GW (G0W0 from r2SCAN) run on CdI2-type VBr2 (P-3m1, no. 164), 2D form, 4 layers thick (remark: not the ground state) finished: theoretical energy band gap = 4.1 eV
HSE06 run on tetragonal Ti2VCN2 (I4/mmm, no. 139), neutral N-on-C antisite (N_C), 30-atom host supercell, chemical potentials taken from the elemental phases (remark: doubtful: it includes the strain energy of another functional's geometry) finished: E_form = -1.2 eV
PBEsol run on monoclinic Ti2Fe3Pt4 (C2/m, no. 12), (001)-oriented surface, t_film = 15.3 Å finished: net magnetization = 0.9 μB per atom
PBEsol run on AlSCl, 2D form (remark: doubtful) finished: electron affinity (EA) = 4.3 eV
r2SCAN+D3(BJ) run on tetragonal Nb3Ru (P4/mmm, no. 123) finished: density of states within about 0.4 eV of the Fermi energy = 0.568 states/eV per atom
SG4 run on Mg6La2Si3 (P31m) finished: density of states within about 0.4 eV of the Fermi energy = 0.240 states/eV per atom
MVS run on LiRaAgAs2 (I-4m2), (100) surface, 6.9 Å film finished: WF = 2.6 eV
r²SCAN run on HfTiZr2Ni2Si6 (Cm) finished: theoretical energy band gap = 0.0 eV